First-principles data

(01-13) Li2Ti4O9 surface (P-3c1, No. 165) by DFT-r2SCAN → surface energy 1.14 J/m2
Zr3Tc2Ga (P4/mmm, No. 123) by DFT-r2SCAN → magnetic moment 0.00 μB/atom
Zn2W3O8 (P63mc) by r2SCAN+U → formation energy -1.88 eV/atom
Pt7CdSi2 (I4/mmm, No. 139) by DFT-r2SCAN → density 16.21 g/cm³, energy above competing phases -21 meV/atom, cohesive energy 5.61 eV/atom, states at Fermi level 0.37 per eV per atom